polar orthorhombic (Pca21) ZrO2 with Zn on 3.12% of the cation sites and compensating vacancies on 1.56% of the O sites (clamped to the polar phase's (001) plane at -2% biaxial strain, in its own lowest orientation, one quasi-random Zr31ZnO63 cell) was studied in DFT (LDA) (remark: not checked against measurements), where its smallest pseudocubic lattice constant equals 4.913 Å, its pseudocubic lattice parameter b_pc, with a_pc ≤ b_pc ≤ c_pc equals 5.101 Å and its maximum pseudocubic lattice parameter equals 5.230 Å.